Calculated properties

Within r²SCAN+rVV10, PH3 adsorbate on a bare silicon (100) substrate, p(2×2) buckled-dimer surface (coverage 0.85 per nm², intact) is found to have a shortest bond from adsorbate P to surface Si of 2.29 Å and a largest change in P-H bond length on adsorption of -0.012 Å. the reaction CH3C(O)CHC(CH2)O* → CH3CCHC(CH2)O* + O* on Si-terminated NiSi2(111) was studied in RPBE//rev-vdW-DF2 (remark: not checked against measurements), where its reaction energy (each species adsorbed separately) equals 0.11 eV. one added water molecule (whole or as two hydroxyls) in amorphous In-Zn oxide (In:Zn = 2:1) (at a site beside a void where it rests at charge 0 as two hydroxyls, with O bonded to Zn at 2.00 Å, In at 2.17 Å, In at 2.56 Å, and O bonded to Zn at 1.93 Å, Zn at 1.98 Å, In at 2.55 Å) was studied in HISS (remark: a learned potential made the glass; not checked against measurements, and a related check on crystals missed; one site in one model), where its energy as two hydroxyls less that as the whole molecule equals -0.67 eV. Within harmonic transition-state theory on rev-vdW-DF2, the surface reaction CH3C_ads → CH3_ads + C_ads over W(110) (remark: this method missed its lab check on barriers) is found to have a log10 of the forward rate constant in s⁻¹ (200 °C) of -4.6, a log10 of the forward rate constant in s⁻¹ (300 °C) of -1.5, a log10 of the forward rate constant in s⁻¹ (400 °C) of 0.7 and a log10 of the backward rate constant in s⁻¹ (300 °C, per site at unit coverages) of -0.9. O vacancy with added N near the amorphous SiO2/amorphous InGaZnO4 interface (model 2) (1.3 Å into the amorphous InGaZnO4 from interface 2) was studied in HSE06 (remark: one site in one model; a metastable level; the glass itself may hold the carrier; includes a wider rearrangement of the stack; this method missed its lab check), where its transition level above valence band of amorphous InGaZnO4 (+2/+1) equals 2.29 eV, its transition level above valence band of amorphous InGaZnO4 (+1/0) equals 2.28 eV and its transition level above valence band of amorphous InGaZnO4 (0/-1) equals 1.78 eV. Within RPBE ΔSCF on r²SCAN+rVV10 geometries, a surface Co atom (bonded to 9 Co, and to 2 C of the adsorbate; 0.1 Å above the adsorbate-free surface's top heavy atom) beside the adsorbed product of the step aniline → NHPh* + H* (aniline dissociates at a bond to H) on clean Co(0001) surface (coverage 1.19 per nm²) (remark: its lab check passed, but had no case like this; its calibration, in a metal, may not carry over; the product may have lower forms; about the mean of a spin-split line) is found to have a core-level Co 2p3/2 binding energy (from the Fermi level, calibrated to one measured line) of 778.20 eV. the dissociation of adsorbed CH2NH into adsorbed CHNH and H on Ru(10-11) was studied in rev-vdW-DF2 (remark: not checked against measurements), where its reaction energy (each species adsorbed separately) equals -0.53 eV. Within transition-state theory on r²SCAN+rVV10, the reaction Ga (adatom) + Si (top layer) → Ga (top layer) + Si (adatom) (an adatom's exchange into the top layer) on clean Si(001)-2×1, strained by −3.0% in its plane (2.22 nm² cell) (remark: not checked against measurements; a bare dimer is flat rather than buckled in some state; a structure isn't fully relaxed) is found to have a log10 of the rate constant of crossing the barrier in s⁻¹ (400 °C) of 3.2, a log10 of the rate constant of crossing the barrier in s⁻¹ (600 °C) of 5.4, a log10 of the rate constant of crossing the barrier in s⁻¹ (800 °C) of 6.8 and a log10 of the rate constant of crossing the barrier in s⁻¹ (1000 °C) of 7.8. Within PBEsol on HSE06 geometries, a missing Ge atom (V_Ge) in rutile GeO2 [P42/mnm] (charge -1, spin 1/2, about Cs symmetry, nucleus: Ge with 6 O at 1.73 to 2.03 Å, 2.86 Å from the atom with the most spin) (remark: the state is in doubt; the isotropic part lacks core polarization) is found to have an isotropic ⁷³Ge hyperfine coupling a of 5.07 MHz and an axial ⁷³Ge hyperfine coupling b (A∥ = a + 2b) of 0.14 MHz. Within r²SCAN, interfacial Si in the Ir(111)/Ti-TiN(111) coincidence interface (Ti-terminated TiN) (substituting for Ir 1.2 Å from the interface plane, one solute atom per 1.02 nm², matched at 16:13 surface cells, rotated by 13.9°, TiN strained by 0.8% and 0.8%) (remark: not checked against measurements; an idealized interface, with no sites tried inside the TiN) is found to have a segregation energy from a substitutional site in bulk Ir (negative if bound) of -0.01 eV. Within r²SCAN, GaN:Zn (P6_3mc, N_Zn = 9.2×10²⁰ cm⁻³, substitutional on 2.08% of the Ga sublattice) (periodic array of neutral dopants, at the undoped r2SCAN lattice, no spin-orbit coupling) (remark: the same calculation in HSE06 missed its lab check) is found to have a calculated change in the band gap on doping (between the host-like band edges) of -0.055 eV. an isolated pair of neutral P and Ba atoms (lowest electronic state found) was studied in scalar-relativistic r²SCAN, where its highest occupied orbital energy (0.6 Å apart) equals -3.21 eV, its highest occupied orbital energy (0.7 Å apart) equals -4.15 eV, its highest occupied orbital energy (0.8 Å apart) equals -4.02 eV, its highest occupied orbital energy (0.9 Å apart) equals -3.22 eV, its highest occupied orbital energy (1 Å apart) equals -3.47 eV and its highest occupied orbital energy (1.1 Å apart) equals -2.78 eV. an isolated neutral Na–Ga atom pair (lowest electronic state found, head-on collision, by centre-of-mass energy) was studied in scalar-relativistic PBE0 (remark: not checked against measurements), where its distance of closest approach (at 1 eV) equals 2.069 Å, its distance of closest approach (at 3 eV) equals 1.800 Å, its distance of closest approach (at 10 eV) equals 1.431 Å, its distance of closest approach (at 30 eV) equals 1.136 Å, its distance of closest approach (at 100 eV) equals 0.876 Å and its distance of closest approach (at 300 eV) equals 0.656 Å. ZrIr [Cmcm] was studied in PBEsol (remark: not checked against measurements), where its squared Drude plasma energy (along a) equals 32.5 eV², its squared Drude plasma energy (along b) equals 6.37 eV² and its squared Drude plasma energy (along c) equals 14.6 eV². atomic F adsorbed on bare α-quartz SiO2(0001), closed by siloxane bridges (coverage 0.70 per nm²) was studied in ωB97M-V//r²SCAN+rVV10 (remark: not checked against measurements; a bond of the surface opens), where its adsorption energy (negative if bound) equals -1.92 eV and its adsorption energy (against half a free F2 molecule) equals -1.10 eV. The etch step (*Si)2(*SiH)GeH + Cl2(g) → (*Si)2GeHCl + *SiHCl (Cl2 breaking the Ge-Si dimer bond) on Si0.5Ge0.5(100)-2×1 capped with one H per dimer atom (at a site where one Ge atom starts bonded to H at 1.54, Si at 2.40, Si at 2.41, Si at 2.44 Å, 1.22 nm² cell) was studied in HSE06-D3(BJ)//r²SCAN+rVV10 with a ωB97M-V cluster correction (remark: r2SCAN+rVV10 missed its lab check on barriers; a lower path may exist; one random arrangement of the alloy), where its activation barrier (from the adsorbed state) equals 0.84 eV, its transition-state energy (relative to the separated reactants) equals 0.66 eV, its reverse barrier equals 3.94 eV and its overall barrier (largest rise from any state to a later one) equals 0.84 eV. gaseous ZnEt2(PMe3) (name: diethyl(trimethylphosphine)zinc) was studied in ωB97X-D3(BJ), where its zero-point energy equals 6.646 eV. rock-salt LaBi was studied in RPBE + Boltzmann transport with electron-phonon scattering (remark: the same calculation in r2SCAN missed its lab check; without dispersion, so weakly bound layers or chains may lie too far apart), where its phonon-limited resistivity at 295 K equals 75.2 μΩ cm and its electron mean free path at 295 K, as ρλ over the phonon-limited resistivity equals 20.9 nm. a single O2 molecule in an interstitial position in amorphous InGaZnO4 was studied in r²SCAN (remark: a learned potential made the glass; not checked against measurements, and a related check on crystals missed), where its standard deviation over sites beside voids of the transition level (0/-2) equals 0.14 eV, its standard deviation over sites beside voids of the transition level (0/-1) equals 0.32 eV and its standard deviation over sites beside voids of the transition level (-1/-2) equals 0.21 eV. H2S on F-terminated TiN(111), with a full F layer occupying the next N layer's sites (coverage 1.08 per nm², intact) was studied in r²SCAN+rVV10 (remark: an idealized termination), where its shortest nonbonded distance from adsorbate S to surface F equals 3.08 Å and its largest change in S-H bond length on adsorption equals 0.001 Å. Within PBE0-D3(BJ), gaseous Cu(Me-amd)2 (Me-amd: N,N'-dimethylacetamidinato) is found to have a Cu-N distance (centre to ligand) of 1.985 Å, an intrinsic atomic orbital charge on the central Cu of 1.15 e and a Bader charge on the central Cu of 1.10 e. Within scalar-relativistic PBE0, an isolated pair of neutral Ar and As atoms (lowest electronic state found, classical scattering by the repulsive part of the potential, by centre-of-mass energy) (remark: not checked against measurements) is found to have a momentum-transfer cross section (at 100 eV) of 3.86 Å², a momentum-transfer cross section (at 300 eV) of 2.22 Å², a momentum-transfer cross section (at 1000 eV) of 1.08 Å² and a momentum-transfer cross section (at 3000 eV) of 0.526 Å². The removal of one surface atom as H2O(g) on reconstructed hydroxylated hexagonal La2O3(0001) with OH groups after adsorption of 3.3 HCl/nm² (1.20 nm² cell) was studied in rev-vdW-DF2//r²SCAN+rVV10 (remark: not checked against measurements; a rebuilt layer, which a real surface needn't reach; an upper bound), where its removal energy (at the easiest site found, with any ligands taken from the surface) equals 1.37 eV. An O vacancy (charge +1; the missing O was bonded to 1 Ga and 3 Zn; nearest metals Zn at 1.8 Å, Zn at 2.1 Å, Zn at 2.3 Å, Ga at 2.7 Å and Zn at 2.9 Å) in In-Ga-Zn oxide (amorphous, 1:3:6 metal atomic ratio) was studied in LAK on r²SCAN geometries (remark: not checked against measurements; a learned potential made the glass; this form is never the stable one in HSE06), where its standard deviation of the whole ESR pattern from In, Ga and H hyperfine splittings equals 2.8 mT, its standard deviation of the whole ESR pattern from In, Ga and H hyperfine splittings (without the nucleus that adds most) equals 1.7 mT and its participation ratio of the spin (as a share of a cell of about 150 atoms) equals 0.048. Hf-site Si (Si_Hf) in Hf1 O4 Zr1 [Pc] (an ordered alloy, in its lowest form at each charge) was studied in r²SCAN (remark: not checked against measurements), where its relaxation volume (charge 0) equals 6.9 Å³, its slope of the formation energy with tensile biaxial strain in the (001) plane (charge 0) equals -137 meV/% and its slope of the formation energy with tensile strain under uniaxial stress along [100] (charge 0) equals -67 meV/%. Within RPBE//r²SCAN+rVV10, the ligand transfer Cl* + Si(CH3)3(NMe2) → NMe2* + SiCl(CH3)3, which hands NMe2 to a top Ni atom (originally bonded to 5 Cl) on NiCl2(10-14) (1.44 nm² cell) (remark: not checked against measurements; includes a rearrangement after desorption; its electronic state is in doubt) is found to have a desorption energy of the gaseous product of -1.12 eV. A Zn atom (neighbours O at 1.94, 1.95, 1.98 and 2.04 Å; nearest metal Zn at 2.76 Å; 2.41 Å from the defect) at interstitial H (charge 0; as H on metal; nearest metals Zn at 1.8 Å, Zn at 2.3 Å, Zn at 2.4 Å, Ga at 2.7 Å and Ga at 2.8 Å) in amorphous GaZnO_x (Ga/Zn = 1/2) was studied in LAK on r²SCAN geometries (remark: a learned potential made the glass; the structure isn't a minimum in HSE06; this form is never the stable one in HSE06), where its net s spin on the atom (in its PAW sphere) equals -0.002 electrons, its net p spin on the atom (in its PAW sphere) equals -0.002 electrons and its net d spin on the atom (in its PAW sphere) equals 0.007 electrons. Within transition-state theory on optB88-vdW//r²SCAN+rVV10, bis(cyclopentadienyl)cobalt adsorbed on a full inhibitor layer of aniline (bound by aniline → C6H6N* + ½ H2; 5.4 per nm²), less one molecule per cell, on bare Cu(111) (1.48 nm² cell) (remark: not checked against measurements; with estimated vibrations) is found to have a Arrhenius activation energy of molecular desorption (250 °C) of 0.84 eV, a log10 of the rate constant of molecular desorption in s⁻¹ (150 °C) of 6.4, a log10 of the rate constant of molecular desorption in s⁻¹ (250 °C) of 8.3 and a log10 of the rate constant of molecular desorption in s⁻¹ (350 °C) of 9.6. W-site Ca (Ca_W) in 2H-WSe2 was studied in HSE06, where its highest stable charge equals 0.00 e and its lowest stable charge equals -2 e. one added water molecule (whole or as two hydroxyls) in amorphous In-Zn oxide (In:Zn = 1:1) (at a site beside a void where it rests at charge 0 as two hydroxyls, with O bonded to In at 2.12 Å, Zn at 2.16 Å, Zn at 2.29 Å, and O bonded to Zn at 2.04 Å, In at 2.29 Å, In at 2.33 Å) was studied in HSE06 (relaxed in HSE06) (remark: a learned potential made the glass; not checked against measurements, and a related check on crystals missed; one site in one model; includes a lasting rearrangement of the glass), where its energy as two hydroxyls less that as the whole molecule equals -0.52 eV. Within transition-state theory on optB88-vdW//r²SCAN+rVV10, (ethylcyclopentadienyl)(pyrrolyl)ruthenium adsorbed on a full inhibitor layer of acetylacetone (enol) (bound by Hacac + NH2* → C5H7O2* + NH3; 3.4 per nm²) on amorphous Si3N4 with 4.3×10¹⁴ cm⁻² NH2 and 4.3×10¹⁴ cm⁻² NH (1.16 nm² cell) (remark: not checked against measurements; one patch of a glass that a learned potential made; the slab has a lower form; with estimated vibrations) is found to have a Arrhenius activation energy of molecular desorption (250 °C) of 0.78 eV, a log10 of the rate constant of molecular desorption in s⁻¹ (150 °C) of 8.6, a log10 of the rate constant of molecular desorption in s⁻¹ (250 °C) of 10.4 and a log10 of the rate constant of molecular desorption in s⁻¹ (350 °C) of 11.6. the aqueous equilibrium [Ga(H2O)6]³⁺ + SO3²⁻ ⇌ [Ga(SO3)(H2O)5]⁺ + H2O (ligand, in any protonation state: sulfite) was studied in ωB97M-V/SMD//B3LYP-D4 with 12 explicit outer waters plus a DLPNO-CCSD(T) correction found without them (remark: the same calculation in ωB97M-V/SMD missed its lab check; the method's mean absolute error on like measurements is 2.3 log units), where its log10 of the binding constant at 25 °C equals 10.4.